Crystal & Space group & Method & Result \\
\hline
CaFeV(P2O7)2 & P1, no. 1 & r²SCAN+U & elastic constant C11 141 GPa; elastic constant C12 45.5 GPa; elastic constant C13 32.0 GPa; elastic constant C22 155 GPa; elastic constant C23 46.0 GPa; elastic constant C33 86.3 GPa \\
Zr2MnCoIr2Al2 & P-4m2, no. 115 & r2SCAN meta-GGA & Zr 4d orbital occupancy per atom 3.2; barycentre of the filled part of the Zr 4d band referenced to the Fermi energy -3.01 eV; Mn 3d orbital occupancy per atom 5.6; barycentre of the filled part of the Mn 3d band referenced to the Fermi energy -3.34 eV; Co 3d orbital occupancy per atom 7.8; barycentre of the filled part of the Co 3d band referenced to the Fermi energy -2.21 eV \\
K3Ho2YSe6 & C2/m, no. 12 & r²SCAN+rVV10 shifted to the HSE06 gap & n(589 nm, E ⊥ ab) 2.30; refractive index n along [100] at λ = 589 nm 2.46; real part of the refractive index for E ∥ b at 589 nm 2.46 \\
Ba8Hf3Sb4O24 & I4/mmm, no. 139 & r2SCAN meta-GGA & CBM effective mass 0.59 m₀ \\